DFT results

compound; symmetry; method; energy of formation [eV per atom]
trigonal Hg5PbS2Te4; P3m1; PBEsol; -0.1
trigonal GaAsSiSe; P3m1; r2SCAN+D3(BJ); -0.4
La2ScSi2; Immm; r²SCAN; -0.7
tetragonal Al2WMoV8; I4/mmm; PBEsol; -0.1
hexagonal WNbTiN3; P-6; MS-B86bl; -0.9
NaGaVO4; I-4; r2SCAN+D3(BJ); -2.2
tetragonal TiTaSi2P2; P4mm; PBEsol; -0.8
cubic Au3Rh; Pm-3m; SCAN+rVV10; 0.1